{"compound": "Zn5S3Se2", "space_group": "R3m", "system": "-2.25% uniaxial strain along [0001]", "method": "r2SCAN", "mean lateral strain ε_lat [%]": 0.563}
{"compound": "Ta2Nb2S5Se3", "space_group": "P3m1, No. 156", "system": "at 3 gigapascals", "method": "r2SCAN+D3(BJ)", "unit cell dimension a [Å]": 3.371, "cell parameter along the c axis [Å]": 23.30, "crystallographic density D_x [g/cm^3]": 6.842, "mean nearest-neighbour distance [Å]": 2.487}
{"compound": "Y3Si7", "space_group": "Cmmm, No. 65", "method": "BEEF-vdW", "electronic density of states near the Fermi level (within about 0.2 eV) [states/eV per atom]": 0.325}
{"compound": "butter of arsenic", "space_group": "R-3, No. 148", "system": "at 1.5 gigapascals", "method": "r2SCAN+D3(BJ)", "V/N [Å³/atom]": 25.8}